Simulation summary

Calculations on Li7Sn2(100) surface (space group Cmmm) (9.7 Å thin film) with DFT (PBEsol) yield a N(E) within ~0.2 eV of EF of 0.227 states/eV per atom. Calculations on a (010)-oriented surface of Li2CuO2 (lithium cuprate) (space group Immm) (7.4 Å thin film) with DFT (PBE) yield a N(E) within ~0.2 eV of EF of 0.660 states/eV per atom. Calculations on WC-type niobium nitride(11-20) surface (space group P-6m2) (8.7 Å thin film) with DFT-LDA yield a N(E) within ~0.2 eV of EF of 0.562 states/eV per atom. With optB88-vdW, we obtain for PtNiGeSi (space group P21/m) a N(E) within ~0.2 eV of EF of 0.363 states/eV per atom.